rev-vdW-DF2 on r2SCAN+rVV10 geometries gives single Pb atom on S-deficient freestanding monolayer 1T-ZrS₂, with a closest pair of S atoms removed from the top and bottom surfaces (remark: the same calculation in r2SCAN+rVV10 missed its lab check; may not be converged; the empty opening is metastable) a ΔETS for atom permeation, referenced to the gas-phase atom of -1.67 eV and an energy difference between the penetration transition state and an adatom on the pristine sheet, positive if the transition state is higher of 0.91 eV.

rev-vdW-DF2 on r2SCAN+rVV10 geometries gives one Ru atom on free-standing graphene with a six-atom hole (one ring) whose 6 rim atoms each carry one H (remark: the same calculation in r2SCAN+rVV10 missed its lab check; a lower path may be missing; an electronic state is unsure) a ΔETS for atom permeation, referenced to the gas-phase atom of -1.22 eV and an energy difference between the penetration transition state and an adatom on the pristine sheet, positive if the transition state is higher of 0.60 eV.

r2SCAN+rVV10 predicts that single V atom on Se-deficient freestanding monolayer 1T-PtSe₂, with a closest pair of Se atoms removed from the top and bottom surfaces (remark: this method missed its lab check; may not be converged) has a ΔETS for atom permeation, referenced to the gas-phase atom of -4.69 eV, an ETS for penetration vs. bulk V of 0.22 eV and an energy difference between the penetration transition state and an adatom on the pristine sheet, positive if the transition state is higher of -1.75 eV.

rev-vdW-DF2 on r2SCAN+rVV10 geometries predicts that one Fe atom on free-standing monolayer 1T-PtSe2 with one Pt vacancy (remark: the same calculation in r2SCAN+rVV10 missed its lab check; may not be converged; the atom pulls one of the sheet's from its place) has a ΔETS for atom permeation, referenced to the gas-phase atom of -3.28 eV and an energy difference between the penetration transition state and an adatom on the pristine sheet, positive if the transition state is higher of -1.06 eV.

RPBE on r2SCAN+rVV10 geometries predicts that single W atom on freestanding 1T-TiS₂ monolayer with one S vacancy in the top S layer (remark: the same calculation in r2SCAN+rVV10 missed its lab check; a lower path may be missing; the highest hop lies on one face, not in the crossing) has a ΔETS for atom permeation, referenced to the gas-phase atom of -3.55 eV and an energy difference between the penetration transition state and an adatom on the pristine sheet, positive if the transition state is higher of 1.51 eV.

rev-vdW-DF2 on r2SCAN+rVV10 geometries predicts that one W atom on free-standing monolayer h-BN with a 21.8° tilt boundary of pentagons and heptagons, with N-N bonds (remark: the same calculation in r2SCAN+rVV10 missed its lab check; the highest hop lies on one face, not in the crossing) has a ΔETS for atom permeation, referenced to the gas-phase atom of -0.03 eV and an energy difference between the penetration transition state and an adatom on the pristine sheet, positive if the transition state is higher of 0.32 eV.

HSE06+rVV10 on r2SCAN+rVV10 geometries gives one W atom on a substrate-free 1H-MoS₂ single layer with an isolated S vacancy in the upper atomic plane of S (remark: the same calculation in r2SCAN+rVV10 missed its lab check) a ΔETS for atom permeation, referenced to the gas-phase atom of -2.08 eV and an energy difference between the penetration transition state and an adatom on the pristine sheet, positive if the transition state is higher of -0.24 eV.

RPBE on r2SCAN+rVV10 geometries predicts that one Pd atom on free-standing graphene with a single C vacancy, at 4% biaxial tension (remark: the same calculation in r2SCAN+rVV10 missed its lab check; the saddle is unconfirmed) has a ΔETS for atom permeation, referenced to the gas-phase atom of -3.39 eV and an energy difference between the penetration transition state and an adatom on the pristine sheet, positive if the transition state is higher of -2.51 eV.

HSE06+rVV10 on r2SCAN+rVV10 geometries predicts that single Ir atom on freestanding 1T-HfSe₂ monolayer with one Se vacancy in the top Se layer (remark: the same calculation in r2SCAN+rVV10 missed its lab check; may not be converged) has a ΔETS for atom permeation, referenced to the gas-phase atom of -5.57 eV and an energy difference between the penetration transition state and an adatom on the pristine sheet, positive if the transition state is higher of -0.78 eV.

rev-vdW-DF2 on r2SCAN+rVV10 geometries predicts that one Sb atom on free-standing graphene with a hexavacancy (one ring removed) (remark: the same calculation in r2SCAN+rVV10 missed its lab check; the saddle is unconfirmed) has a ΔETS for atom permeation, referenced to the gas-phase atom of -6.07 eV and an energy difference between the penetration transition state and an adatom on the pristine sheet, positive if the transition state is higher of -5.89 eV.

r2SCAN+rVV10 gives one F atom on free-standing monolayer h-BN with a four-atom hole (one N and its three neighbours) whose 6 rim atoms are replaced by O (remark: not checked against measurements; roughly relaxed, and needn't be a minimum or a saddle) an energy relative to the free atom (held at the neck of the widest channel) of -0.13 eV.

HSE06+rVV10 on r2SCAN+rVV10 geometries predicts that one Ru atom on free-standing monolayer 1H-MoS2 with O in place of both S atoms of one column (remark: the same calculation in r2SCAN+rVV10 missed its lab check) has a ΔETS for atom permeation, referenced to the gas-phase atom of 0.23 eV and an energy difference between the penetration transition state and an adatom on the pristine sheet, positive if the transition state is higher of 2.73 eV.

rev-vdW-DF2 on r2SCAN+rVV10 geometries gives single K atom on freestanding 1T-HfS₂ monolayer with one S vacancy in the top S layer (remark: the same calculation in r2SCAN+rVV10 missed its lab check) a ΔETS for atom permeation, referenced to the gas-phase atom of 1.90 eV and an energy difference between the penetration transition state and an adatom on the pristine sheet, positive if the transition state is higher of 4.55 eV.

RPBE on r2SCAN+rVV10 geometries gives Al/GaS monolayer with one upper-face S monovacancy (one Al atom, no substrate) (remark: the same calculation in r2SCAN+rVV10 missed its lab check) a ΔETS for atom permeation, referenced to the gas-phase atom of 0.13 eV and an energy difference between the penetration transition state and an adatom on the pristine sheet, positive if the transition state is higher of 0.72 eV.

RPBE on rev-vdW-DF2 geometries predicts that one Ga atom on a substrate-free 1H-TaS₂ single layer with an isolated S vacancy in the upper atomic plane of S (remark: the same calculation in r2SCAN+rVV10 missed its lab check) has a ΔETS for atom permeation, referenced to the gas-phase atom of 1.44 eV and an energy difference between the penetration transition state and an adatom on the pristine sheet, positive if the transition state is higher of 4.12 eV.

rev-vdW-DF2 on r2SCAN+rVV10 geometries predicts that one Na atom on suspended single-layer 1H-MoS₂ with two adjacent S2 double vacancies, each an empty column (remark: the same calculation in r2SCAN+rVV10 missed its lab check) has a ΔETS for atom permeation, referenced to the gas-phase atom of 1.55 eV and an energy difference between the penetration transition state and an adatom on the pristine sheet, positive if the transition state is higher of 2.74 eV.